First-principles data

CaZrSiGeO₇ [P1, No. 1] (ε_biax = -1.6% in the (001) plane) was studied in GGA-PBEsol, where its energy difference ΔE with respect to the unstrained lattice equals 4.740 meV/atom and its mean in-plane stress (negative in compression) equals -3.423 GPa.